Ga2TeSe4 [I4/m], ε_[001] = +1%, uniaxial
functional: DFT (r2SCAN)
mean atomic volume: 27 Å3/atom

NbF5 (niobium(V) fluoride) [P4/n], 6 GPa
functional: HSE06+D3
remark: doubtful
orientationally averaged effective hole mass (harmonic average): 5.143 m0

SrAg2S2 [C2/c]
functional: DFT (r2SCAN)
orientationally averaged effective hole mass (harmonic average): 0.901 m0

In2W3O12 (indium(III) tungstate) [Pbcn], ε_biax = +3% in the (001) plane
functional: DD-RSH-CAM
calculated smallest direct gap: 8.445 eV